[B2GP-PLYP-D3(BJ)//ωB97X-D3(BJ)] gas-phase dissociative ionization e⁻ + Nb(OMe)3 → Nb(OMe)2⁺ + OCH3 + 2 e⁻ (remark: not checked against measurements): 0 K thermochemical threshold energy = 10.87 eV
[PBEsol] C in Fd3̄m, no. 227, Fe at an interstitial site (Feᵢ), charge +1, 1 unpaired electron (remark: from a small supercell, whose images affect the defect strongly): Fe–C distance (9th to 10th nearest C atoms) = 2.01 Å, k_stretch(Fe–C) for the 9th–10th nearest C = 8.9 eV/Å²
[r²SCAN with HSE06 band edges] ZrO₂ in P4₂/nmc, no. 137, vanadium replacing Zr, with the pure elements as reservoirs (remark: not checked against measurements): formation energy for EF in the middle of the band gap = 3.76 eV, favored charge state for the Fermi level at the gap center = 1 e
[r²SCAN + Landauer transport] hydrogen at a Σ5 coincidence-site-lattice symmetric tilt boundary in fcc Ir, (310) plane and [001] tilt axis, interstitial, 4.28 solute atoms per nm² (remark: this method missed its lab check on pure metals' clean boundaries; may not be converged): impurity-induced excess boundary resistance (resistance × area) = 0.017 fΩ m², area-normalized resistance = 0.806 fΩ m², mean reflection coefficient for electrons = 62.2 %, ballistic Landauer conductance per unit area = 0.7716 ×10¹⁵ S/m²
[r²SCAN with HSE06 band edges] monoclinic HfO₂, Rh replacing Hf (Rh_Hf) (remark: less sure for a partly filled d or f shell; a lower state may be missing; a charge may not be stable; the carriers may be the host's own; the host's gap may be too narrow): (2+/3+) triple donor level above the valence band = 0.08 eV, (2+/3+) triple donor level below the conduction band = 5.60 eV
[LAK ΔSCF on r²SCAN geometries] O-enriched TiN(001)/monoclinic ZrO₂(010)/TiN(001) heterostructure (O excess of 5.5 nm⁻²), N atom (bonded to 1 C at 1.34 Å and 4 Ti at 2.06 to 2.20 Å; bonded to the added C; in the electrode's outer plane) at C on O's site (0.8 Å outside the electrode's outer plane) in a stack (remark: atoms' shifts narrowly missed their lab check; one small model of the interface; includes a wider rearrangement of the stack; atoms move off their sites): EB(N 1s, with defect) − EB(N 1s, same atom without defect) = 1.26 eV
[r²SCAN+rVV10] TiBr₄ on a Si(100)-(2×1) slab whose dimers each hold one OH and one H, with all OH on the same side of the row, coverage 0.85 per nm², intact: sum of the net atomic Bader charges over the adsorbate = -0.05 e, vacuum energy level shift on adsorption = 0.72 eV
[DD-PBE0] N occupying the oxygen site in underdense a-InGaZnO₄ (ρ = 4.75 g cm⁻³), at an O site originally bonded to Ga at 1.83 Å, In at 2.10 Å, In at 2.21 Å, Fermi level at the conduction band minimum, against ½N2 and ½O2 (remark: a learned potential made the glass; not checked against measurements, and a related check on crystals missed; a single hole may be bound too weakly; one site in one model): formation energy in charge state 0 = 4.60 eV